Simulation summary

crystal  symmetry  system  functional  remark  formation energy [eV]
rock salt RbH  Fm-3m  neutral vacant Rb site, 32-atom simulation cell, H-rich chemical potentials  PET-OMat-S (machine-learned potential)  -  1.35
stannite Cu2CdGeSe4  -  neutral Ge antisite on the Cu site, 32-atom supercell, referenced to the pure elements  DFT (r2SCAN)  -  2.32
Rh3IrO8  C2/m  neutral vacant O site (site 3 of 3), 24-atom supercell, referenced to the pure elements  SCAN  doubtful: it includes the strain energy of another functional's geometry  3.32
ordered GaSb0.25As0.75  P-43m  neutral vacant Ga site, 32-atom supercell, referenced to the pure elements  DFT (PBEsol)  -  2.63
Ti5MoIr6  Pm  neutral vacant Ir site (site 4 of 6), 24-atom supercell, referenced to the pure elements  PET-OMAD-S (machine-learned potential)  -  2.35
Li2Fe2CS  P4mm  neutral O interstitial defect, 24-atom supercell, referenced to the pure elements  DFT (PBEsol)  -  -0.03
LiAg2Al  Fm-3m  neutral vacant Li site, 32-atom supercell, referenced to the pure elements  DFT (PBE)  -  1.32
Na2MgPb  P6_3/mmc  neutral vacant Na site, 32-atom supercell, referenced to the pure elements  PET-OMat-S (machine-learned potential)  -  0.64
rock-salt YAs  Fm-3m  neutral As vacancy, 32-atom cell, Y-rich  DFT (PBEsol)  -  0.09
In4PAs2Sb  Cmmm  neutral P antisite on the In site (next to 2 As, 2 P and 2 Sb), 32-atom supercell, referenced to the pure elements  PET-OMat-S (machine-learned potential)  -  0.33
ZnAl2O4 spinel  Fd-3m  neutral H interstitial defect, 28-atom supercell, referenced to the pure elements  DFT (PBE)  -  2.93
Cu3Sn  P6_3/mmc  neutral vacant Sn site, 24-atom simulation cell, Sn-rich chemical potentials  DFT (r2SCAN)  -  1.53
SnGe3  P3m1  neutral Ge vacancy (site 3 of 6), 32-atom cell, Sn-rich  PET-OMat-S (machine-learned potential)  -  1.28
ordered Cd0.5Zn0.5Se  P-4m2  neutral H interstitial defect, 32-atom supercell, referenced to the pure elements  DFT (PBE)  doubtful: it includes the strain energy of another functional's geometry  2.63
W3MoSSe7  P3m1  neutral Mo self-interstitial, 36-atom supercell, referenced to the pure elements  DFT (PBE)  doubtful: it includes the strain energy of another functional's geometry  3.94
ordered GaTe0.75S0.25  P3m1  neutral Te antisite on the S site, 32-atom supercell at -2% equibiaxial strain parallel to (0001), pure elements as reservoirs  DFT (r2SCAN)  doubtful: it includes the strain energy of another functional's geometry  0.52
ordered Sn0.5Ge0.25Si0.25  P3m1  neutral Sn antisite on the Ge site (next to 1 Si and 3 Sn), 32-atom supercell, referenced to the pure elements  DFT (r2SCAN)  -  0.29
Na2Cu2TeO6  C2/m  neutral vacant Cu site, 33-atom supercell, referenced to the pure elements  PET-OMat-S (machine-learned potential)  -  1.53
ordered AlSe0.25S0.75  P3m1  neutral vacant Al site (site 3 of 4), 32-atom supercell, referenced to the pure elements  PET-OMat-S+D3(BJ) (machine-learned potential)  -  2.64
SiGe3N4O2  P1  neutral O interstitial, 30-atom cell, from the pure elements  revPBE  doubtful: it includes the strain energy of another functional's geometry  1.41
TiNbAl6  Cmmm  neutral vacant Ti site, 32-atom supercell, referenced to the pure elements  DFT (PBEsol)  -  2.51
AlNbO4  I-4m2  neutral Al antisite on the Nb site, 30-atom supercell, referenced to the pure elements  DFT (r2SCAN)  -  3.43
ScGe2SbTe5  P3m1  neutral Te vacancy (next to 6 Ge), 36-atom cell, from the pure elements  PET-OMat-S (machine-learned potential)  doubtful: it includes the strain energy of another functional's geometry  2.32
Ti3AlN4  P3m1  neutral Li interstitial defect, 32-atom supercell, referenced to the pure elements  DFT (r2SCAN)  -  1.31
Hf4SeS3Te4  -  neutral Se antisite on the Te site (site 1 of 2) in a sheet, 36-atom supercell, referenced to the pure elements  DFT (PBE)  doubtful: it includes the strain energy of another functional's geometry  -0.92
ordered Ge1.5Si1.5N4  Imm2  neutral O interstitial defect, 28-atom supercell, referenced to the pure elements  MACE-MPA-0 (machine-learned potential)  -  2.41
Mo4S3Se3Te2  P3m1  neutral Te antisite on the Se site (site 1 of 3), 36-atom supercell, referenced to the pure elements  PET-OMat-S+D3(BJ) (machine-learned potential)  -  0.66
FeB-type HfSi  Pnma  neutral Si vacancy, 32-atom cell, Si-rich  LAK  doubtful: it includes the strain energy of another functional's geometry  2.32
Ga2BAs3  P3m1  neutral B self-interstitial, 24-atom supercell, referenced to the pure elements  rSCAN  doubtful: it includes the strain energy of another functional's geometry  2.30
MnP2GeSe6  -  neutral vacant Se site in a sheet, 30-atom supercell, referenced to the pure elements  DFT (PBE)  doubtful: it includes the strain energy of another functional's geometry  0.45
rock salt TiN  -  neutral vacant Ti site, 32-atom simulation cell, Ti-rich chemical potentials  DFT (PBEsol)  doubtful  3.94
SnGeSSe3  P3m1  neutral Ge interstitial, 24-atom cell, from the pure elements  vdW-DF2  doubtful: it includes the strain energy of another functional's geometry  0.71